Calculated properties

Compound, Symmetry, Case, Functional, Result
TiN, I4/mmm, under +0.75% of biaxial strain in the (001) plane, r2SCAN meta-GGA, D(E) averaged from about 0.4 eV below to about 0.4 eV above EF 0.417 states/eV per atom
Cu2GaAlO4, "P-3m1, #164", -, DFT (PBEsol), ΔHf -1.77 eV atom⁻¹